Computed values

Task: estimate the LAK + defect scattering theory result for a Zr atom occupying a Mo lattice site in MoSi2 (space group I4/mmm) (remark: not checked against measurements; only the initial slope, as a whole at.% may add far less; may not be converged with the cell's size).
Answer: direction-averaged residual resistivity per atomic percent in the dilute limit 116 μΩ cm per at.%

Task: estimate the DLPNO-CCSD(T)/CBS//B3LYP-D4 plus ωB97M-V/SMD solvation result for the aqueous cleavage of the Si-N bond of Si(NH2)2F-NH2 (a cluster model of silicon nitride) by water (3 further explicit waters, in pure water, associative path) (remark: this method missed its lab check; the change with temperature is unreliable; ωB97M-V's Si-N barriers are far below those from measured etch rates).
Answer: base-10 logarithm of the per-bond Eyring rate (s⁻¹) in neat water at 80 °C -0.1 and base-10 logarithm of the per-bond Eyring rate (s⁻¹) in neat water at 160 °C 0.3

Q: What does RPBE give for TiN (space group Fm-3m) (compressive loading in the [100] direction, uniaxial stress state) (remark: past the first instability in r2SCAN)?
A: The compressive Cauchy stress at a compressive strain of 14% is 157.6 GPa, the compressive Cauchy stress at a compressive strain of 16% is 199.6 GPa, the compressive Cauchy stress at a compressive strain of 18% is 248.1 GPa, the compressive Cauchy stress at a compressive strain of 20% is 304.5 GPa, the compressive Cauchy stress at a compressive strain of 22% is 365.3 GPa and the compressive Cauchy stress at a compressive strain of 24% is 425.2 GPa.

Task: estimate the r2SCAN+rVV10 result for (cyclopentadienyl)trimethoxohafnium adsorbed on a full inhibitor layer of acetylacetone (enol) (bound by Hacac + NH2* → C5H7O2* + NH3; 3.4 per nm²), less one molecule per cell, on a-Si3N4 slab terminated by NH2 (4.3 nm⁻²) and NH (4.3 nm⁻²) (simulation cell cross-section 1.16 nm²) (remark: one patch of a glass that a learned potential made; the slab has a lower form).
Answer: shortest distance from the molecule's Hf to an inhibitor's O 2.29 Å, precursor Hf height above the top non-hydrogen atom of the undisturbed layer 1.9 Å and net QTAIM (Bader) charge of the adsorbed species -0.03 e

Q: What does r2SCAN+rVV10 give for a substrate-free film of 10 cation layers cut parallel to (11-20) from a wurtzite-type ZnO crystal (P63mc) (uncapped, biaxial strain: -2%) (remark: not checked against measurements)?
A: The relative polar displacement (film center/bulk, along P_bulk) is 100 %, the abs. IP polar displacement, cations vs. anions, film center is 0.578 Å and the magnitude of the relative cation–anion displacement along the surface normal in the middle of the slab is 0.001 Å.

Q: What does rev-vdW-DF2 give for the reaction NiCl* → Ni* + Cl* on Al/Ni-terminated NiAl(110) precovered with 7.5 AlCl per nm² (cell cross-section 0.94 nm^2) (remark: this method missed its lab check on clean surfaces' barriers; the layer rearranges into a higher form than its reference, and a lower one may exist; an adsorbed state may be short-lived; the barrier may be far too high, as the top wasn't joined to the reactant; no saddle, as the path falls straight to the products)?
A: The highest energy on the proposed pathway, referenced to products adsorbed on separate slabs is 1.30 eV.

Q: What does DFT-HSE06 give for interstitial H in diamond-cubic Ge (space group Fd-3m) (in its lowest form at each charge)?
A: The shift of the defect formation energy on -1.5% hydrostatic volume change, q = -1, Fermi level pinned at the valence band maximum is 28 meV, the shift of the defect formation energy on +1.5% hydrostatic volume change, q = -1, Fermi level pinned at the valence band maximum is -31 meV, the formation energy shift for q = -1 at EF = EV under -2% in-plane biaxial strain on (001), energetically preferred orientation is -60 meV, the formation energy shift for q = -1 at EF = EV under +2% in-plane biaxial strain on (001), energetically preferred orientation is -240 meV, the strain-induced shift in formation energy for the lowest-energy defect orientation, uniaxial stress along [110], -1% strain, q = -1, EF = E_VBM is -58 meV and the strain-induced shift in formation energy for the lowest-energy defect orientation, uniaxial stress along [110], +1% strain, q = -1, EF = E_VBM is -59 meV.

Task: estimate the r2SCAN+rVV10 result for Zn/Si co-substituted wurtzite GaN with cation-site fractions of 8.33% Zn and 8.33% Si (no applied stress, one SQS realization with cell contents Ga40Zn4Si4N48).
Answer: average Z*_Born(Ga) for directions perpendicular to c 2.65 e, average Born effective charge of Ga, ∥ c 2.78 e, average Z*_Born(Zn) for directions perpendicular to c 1.86 e, average Born effective charge of Zn, ∥ c 2.01 e, average Z*_Born(Si) for directions perpendicular to c 3.16 e and average Born effective charge of Si, ∥ c 3.29 e

Task: estimate the DFT-r2SCAN result for an O atom (bonded to 3 Zn; 3.19 Å from the defect) at an O vacancy holding one H (charge -1; as H on metal; the missing O was bonded to 4 Zn; nearest metals Zn at 1.7 Å, Zn at 2.1 Å, Zn at 2.2 Å, Zn at 2.7 Å and Ga at 3.1 Å) in a-GaZnO (Ga:Zn = 1:5) (remark: such values missed their lab check; a learned potential made the glass; it may ionize in a larger cell; metals trap two of the electrons, and in HSE06 such forms are almost never as stable as charge +1).
Answer: ¹⁷O quadrupole coupling C_Q (eQV_zz/h) 4.34 MHz and η (EFG) 0.35

Q: What does LAK on r2SCAN geometries give for an H atom (of a hydroxyl; nearest O at 0.971 and 2.51 Å; its O has Ga at 1.90 Å (which has 4 O), In at 2.30 Å (6 O)) at interstitial H (charge -1; as a hydroxyl; nearest metals Ga at 2.4 Å, In at 2.6 Å, In at 2.6 Å, Zn at 3.0 Å and Ga at 3.2 Å) in a-InGaZnO4 (cooling rate 270 K/ps) (remark: such values missed their lab check, which had only other elements; a learned potential made the glass; it may ionize in a larger cell; metals trap two of the electrons, and in HSE06 such forms are almost never as stable as charge +1; includes a lasting rearrangement of the glass)?
A: The NQCC C_Q for ²H is 0.283 MHz and the η (EFG) is 0.04.

Task: estimate the ωB97M-V/C-PCM//B3LYP-D4 result for aqueous Ge-H bond hydrolysis in GeH(GeH3)(OH)-H (a Ge model cluster) (direct mechanism in pure water, no adduct, 3 extra explicit H2O) (remark: this method missed its lab check; ωB97M-V's barriers for Ge and SiGe are far above those from measured etch rates).
Answer: largest free energy barrier at 25 °C measured from the reactants or any preceding minimum 174.2 kJ/mol and base-10 logarithm of the per-bond Eyring rate (s⁻¹) in neat water at 25 °C -17.7

Q: What does DFT-PBEsol give for the band of the antisymmetric Si-H stretch of SiH2 bonded to two Si (one mode per cell) at the reacting site after the step Si2H6(g) → Si2H5* + H* (at the two atoms of one dimer (bare Si and bare Si)) on (2×1) Si(001) with H termination everywhere else (supercell cross-section 2.4 nm²) (remark: not checked against measurements; the product may have lower forms; rough, from few k-points)?
A: The in-plane infrared intensity Ix + Iy per cell is 40 km/mol.

Q: What does PBEsol on HSE06 geometries give for a C atom occupying a N lattice site in 2H-AlN (charge 0, spin 1/2, about Cs symmetry, nucleus: C with 4 Al at 1.93 to 2.03 Å, part of the defect and with the most spin)?
A: The A_iso(¹³C) is 24.6 MHz, the dipolar ¹³C hyperfine coupling constant T (A∥ = a_iso + 2T) is 47.3 MHz and the net unpaired spin inside the atomic Voronoi polyhedron is 0.533 electrons.

Q: What does PBE0-D4//rev-vdW-DF2 give for gaseous NbCl5 in the saturated vapor over solid Nb2Cl10 (C2/m molecular crystal with 3 formula units in the primitive unit cell) (remark: the same calculation in rev-vdW-DF2 missed its lab check on differences between like compounds; melting and decomposition are ignored)?
A: The yi at T_sat(1 Torr) is 1.

Task: estimate the DFT-HSE06 result for a Si atom occupying a Li lattice site in LiNbO3-type TaLiO3 (chemical potentials referenced to the elemental phases) (remark: not checked against measurements).
Answer: formation energy (EF = Eg/2) -1.95 eV, energetically most favorable charge state, Fermi level halfway between VBM and CBM 3 e, formation energy E_f of the defect with charge +3 for a Fermi level at the top of the valence band -10.18 eV and formation energy E_f of the defect with charge +2 for a Fermi level at the top of the valence band -5.17 eV

Task: estimate the r2SCAN ΔSCF on r2SCAN+rVV10 geometries result for a Cl atom (bonded to 2 Zr of the surface) of reacted SiH2Cl2 (split into ClH2Si (on O and Zr) and Cl (on Zr)) on clean (-111)-oriented monoclinic ZrO2 surface (adsorption density 0.75 nm⁻²) (remark: not checked against measurements; other products may be lower).
Answer: Cl 2p3/2 core-level shift (CLS) from the line of Cl bound to Si in gas-phase SiH2Cl2 -3.15 eV, Cl 2p3/2 XPS shift due to initial-state effects, relative to Si-bound Cl in SiH2Cl2 vapor -1.23 eV and final-state effect on the Cl 2p3/2 core-electron binding energy shift from Cl bonded to Si in gaseous SiH2Cl2 -1.92 eV

Q: What does r2SCAN+rVV10 give for m-ZrO2 (P21/c) with 12.5 cat.% Ge filling consecutive cation layers one by one along the polar phase's a axis (supercell of Zr28Ge4O64, σij = 0 for all components)?
A: The theoretical density is 5.819 g/cm^3 and the effective infrared-active mode frequency is 343 1/cm.

Q: What does ωB97M-V//r2SCAN+rVV10 give for the reaction Hf(hfac)* + F* + Hhfac(g) → Hf(hfac)2* + HF(g) at a top Hf atom (originally bonded to 6 F) on amorphous HfOF2 (1.39 nm^2 surface supercell) (remark: not checked against measurements; a state may be metastable; crowded by its periodic images; one site of one small amorphous model)?
A: The reaction energy ΔE for taking up the ligand is -0.36 eV.

Task: estimate the LAK on r2SCAN geometries result for an O atom (bonded to 2 Ga and 1 Zn at 1.84 to 1.95 Å) (the lower in coupling of 2 such) in amorphous Ga-Zn oxide (Ga:Zn = 1:1) (defect-free, quenched sample 2) (remark: such values missed their lab check; a learned potential made the glass).
Answer: ¹⁷O quadrupole coupling C_Q (eQV_zz/h) 4.60 MHz

Q: What does rev-vdW-DF2 give for the surface reaction MoCl5_ads → MoCl4_ads + Cl_ads on Mo(110) with 23.2 × 10¹⁴ cm⁻² of preadsorbed B (cell cross-section 1.12 nm^2) (remark: this method missed its lab check on clean surfaces' barriers; an adsorbed state may be short-lived; the saddle is mainly another motion than the bond's breaking; further bonds break past the saddle)?
A: The reverse barrier height, Eb,rev, from products at infinite separation on the surface is 3.60 eV.

Q: What does RPBE give for Ir (space group Fm-3m) (sheared along [-1-12] on (111), cell otherwise free to relax) (remark: past the first instability in r2SCAN)?
A: The shear component of the Cauchy stress at an imposed shear strain of 17.5% is 26.8 GPa, the shear component of the Cauchy stress at an imposed shear strain of 19% is 26.8 GPa, the shear component of the Cauchy stress at an imposed shear strain of 21% is 26.6 GPa and the shear component of the Cauchy stress at an imposed shear strain of 24.5% is 25.0 GPa.

Q: What does optB88-vdW//rev-vdW-DF2 give for Zn adatom on Ru(0001) precovered with 11.8 O atoms per nm² (cell cross-section 1.02 nm^2) (remark: the same calculation in rev-vdW-DF2 missed its lab check on clean surfaces)?
A: The Ead (negative = bound) is -0.69 eV and the ΔE_ads relative to the clean surface (positive = weaker adsorption) is 0.90 eV.

Q: What does optB88-vdW//rev-vdW-DF2 give for the reaction TiCpCl3* → TiCl3* + (Cp)* on Si-terminated C54-TiSi2(111) (remark: this method puts whole depositions too far uphill; the surface itself rearranges)?
A: The ΔE_rxn (species adsorbed separately) is 0.07 eV.

Task: estimate the PBEsol on HSE06 geometries result for a defect pair of interstitial O and a Si monovacancy in 4H-SiC (4H polytype, charge +1, spin 1/2, on the hexagonal site of Si, about Cs symmetry, nucleus: Si with 4 C at 1.87 to 1.98 Å, 3.15 Å from the atom with the most spin) (remark: a lower, rearranged state exists).
Answer: net unpaired spin inside the atomic Voronoi polyhedron 0.003 electrons

Q: What does r2SCAN+rVV10 give for tetragonal (P42/nmc) ZrO2 doped with 12.5 at.% Si (cation basis) (no applied stress, one SQS realization with cell contents Zr28Si4O64) (remark: the tetragonal cell is distorted, and is tetragonal only on average)?
A: The effective number of nearest neighbors of Si is 4.2, the mean interatomic distance from Si to its bonded neighbors is 1.684 Å, the effective number of nearest neighbors of Zr is 6.4, the mean interatomic distance from Zr to its bonded neighbors is 2.132 Å, the effective number of nearest neighbors of O is 2.7 and the mean interatomic distance from O to its bonded neighbors is 2.016 Å.

Task: estimate the LAK on r2SCAN geometries result for an O atom (bonded to 3 In and 1 Zn at 2.02 to 2.23 Å) in non-crystalline In–Ga–Zn oxide with [In]:[Ga]:[Zn] = 5:1:6 (undefected host, quenched structure no. 1) (remark: such values missed their lab check; a learned potential made the glass).
Answer: ¹⁷O quadrupole coupling C_Q (eQV_zz/h) 2.01 MHz

Q: What does LC-ωPBE-D3(BJ)/SMD//B3LYP-D4 give for the aqueous cleavage of the B-O bond of [B(OH)3-OSiH3]⁻ (a cluster model of borosilicate glass) by acid hydrolysis with H3O⁺ (extra explicit H2O: 3, etchant: 1 mol/L, mechanism: dissociative) (remark: this method missed its lab check)?
A: The Gibbs free energy of the reactant complex relative to the separated reactants at 25 °C is -17.3 kJ/mol, the Gibbs energy of the first transition state relative to the separated reactants (B-O breaks, 25 °C) is 10.2 kJ/mol, the Gibbs free energy of the intermediate (bond cleaved, nothing in its place) relative to the separated reactants at 25 °C is -28.5 kJ/mol, the G_rel(TS2) at 25 °C (B–O bond making, isolated reactants = 0) is 4.1 kJ/mol and the Gibbs free energy of the product complex relative to the separated reactants at 25 °C is -4.2 kJ/mol.

Q: What does transition-state theory on r2SCAN+rVV10 give for methoxo(methyl)bis(methylcyclopentadienyl)hafnium adsorbed on a full inhibitor layer of (dimethylamino)trimethylsilane (bound by SiMe3(NMe2) + H* → SiC3H9* + C2H7N; 2.8 per nm²), less one molecule per cell, on amorphous SiO2 surface with an OH density of 4.1 nm⁻² (1.45 nm² surface unit cell, gas-phase pressure of 10 Pa) (remark: not checked against measurements; one patch of a glass that a learned potential made; the slab has a lower form; with estimated vibrations)?
A: The log10 of the fractional coverage of physisorbed or chemisorbed intact molecules in equilibrium with the gas at 250 °C, not counting reactions is -6.2.

Task: estimate the r2SCAN+rVV10//rev-vdW-DF2 result for Zr(N(CH3)2)4 adsorbed on Si-terminated ZrSi2(021) (axes c < a < b) (remark: the same calculation in rev-vdW-DF2 missed its lab check on binding energies).
Answer: free energy of adsorption with harmonic vibrational contributions at 200 °C and 10 Pa -0.59 eV, free energy of adsorption with harmonic vibrational contributions at 300 °C and 10 Pa -0.20 eV and free energy of adsorption with harmonic vibrational contributions at 400 °C and 10 Pa 0.19 eV

Q: What does ωB97M-V//ωB97X-D3(BJ) give for the gas-phase dissociation Hf(SH)4 → Hf(SH)3 + SH (remark: not checked against measurements)?
A: The BDE(0 K) is 4.12 eV.

Task: estimate the vdW-DF2 result for atomic H adsorbed on bare NiSi(010), in the setting Pnma, whose b is the shortest axis (coverage 0.89 per nm²) (remark: the thin slab distorts; the surface is metastable, as it has a lower form).
Answer: d_min(H_ads-Si_surf) 1.50 Å

Q: What does scalar-relativistic LDA give for an isolated Zn⁰–Y⁰ atom pair (most stable electronic state found, E = 0 for the dissociated atoms) (remark: not checked against measurements)?
A: The interaction energy ΔE_int at 0.25 Å is 11799.5 eV, the interaction energy ΔE_int at 0.3 Å is 7577.2 eV, the interaction energy ΔE_int at 0.35 Å is 5075.1 eV, the interaction energy ΔE_int at 0.4 Å is 3540.9 eV, the interaction energy ΔE_int at 0.45 Å is 2520.8 eV and the interaction energy ΔE_int at 0.5 Å is 1843.2 eV.